compound  space group  functional  minimum optical phonon frequency ω_min at the Γ point (imaginary modes negative) [cm⁻¹]
barium aluminum niobate (Ba2AlNbO6)  Fm-3m  SevenNet-0+D3(BJ) (machine-learned potential)  127.5